First-principles data

decomposition of surface-bound Ru(cyclo-C(CHCH3)CHCHCHCH) to adsorbed Ru and adsorbed cyclo-C(CHCH3)CHCHCHCH on ruthenium (0001) was studied in rev-vdW-DF2 (remark: this method puts whole depositions too far uphill), where its ΔEr (each adsorbed species calculated separately) equals -0.47 eV. Within optB88-vdW//rev-vdW-DF2, the reaction Mo(CH2CCH2)Cp(CO)2* → MoCp(CO)2* + CH2CCH2* on Mo(111) (remark: this method puts whole depositions too far uphill) is found to have a ΔEr (each adsorbed species calculated separately) of -0.11 eV.